Within r²SCAN, neutral C<sub>i</sub> in AuAgSb in F-43m, #216 (supercell of 24 atoms) is found to have a N(E) within ~0.4 eV of E<sub>F</sub> of 0.350 states/eV per atom.

Sn substituting for Pd in Pd2In3 in P-3m1 (8.33% Sn) was studied in LDA, where its N(E) within ~0.4 eV of E<sub>F</sub> equals 0.255 states/eV per atom.

Within HSE, As<sub>Sb</sub> in Zr<sub>5</sub>TaSb<sub>2</sub> in C2/c, #15 (1/8 substitution) is found to have a N(E) within ~0.4 eV of E<sub>F</sub> of 0.613 states/eV per atom.

Within HSE, Cd substituting for Pd in Pd2AuAl in P4/mmm (1 in 16) is found to have a N(E) within ~0.4 eV of E<sub>F</sub> of 0.262 states/eV per atom.

Within HSE12s, Ni<sub>2</sub>GaS<sub>3</sub> in Cc, #9 is found to have a N(E) within ~0.4 eV of E<sub>F</sub> of 0.256 states/eV per atom.

Within HSEsol, neutral V<sub>Ag</sub> (next to 4 Ag and 8 Pt) in Pt<sub>5</sub>Ag<sub>3</sub> in Cmmm, #65 (supercell of 32 atoms) is found to have a N(E) within ~0.4 eV of E<sub>F</sub> of 0.599 states/eV per atom.

Within r²SCAN, Ir<sub>3</sub>Rh in P4/mmm, #123 is found to have a N(E) within ~0.4 eV of E<sub>F</sub> of 0.978 states/eV per atom.

Within r²SCAN, CaZnIn in P31m is found to have a N(E) within ~0.4 eV of E<sub>F</sub> of 0.550 states/eV per atom.

Within HSE, Sr<sub>2</sub>Zn<sub>5</sub>Sn<sub>3</sub> in Cmm2, #35 is found to have a N(E) within ~0.4 eV of E<sub>F</sub> of 0.226 states/eV per atom.

Ni<sub>Ge</sub> in MnGaGe in P4/nmm, #129 (1/8 substitution) was studied in GGA-PBEsol, where its N(E) within ~0.4 eV of E<sub>F</sub> equals 0.463 states/eV per atom, its spin polarisation of the electronic states near the Fermi level equals -17.46 %, its total spin magnetic moment of the cell equals 15.23 μB and its largest local spin magnetic moment μ<sub>spin</sub> equals 2.049 μB.

Within GGA-PBEsol, a neutral Fe-on-Ni antisite in Fe9Pt2Ni in P4/mmm (48-atom cell) is found to have a N(E) within ~0.4 eV of E<sub>F</sub> of 1.216 states/eV per atom, a spin polarisation of the electronic states near the Fermi level of -23.17 %, a total spin magnetic moment of the cell of 98.95 μB and a largest local spin magnetic moment μ<sub>spin</sub> of 2.683 μB.

A neutral Pt vacancy (4-fold site) in Ca2RuPt3Si4 in P-4m2 (40-atom cell) was studied in HSE, where its N(E) within ~0.4 eV of E<sub>F</sub> equals 0.344 states/eV per atom.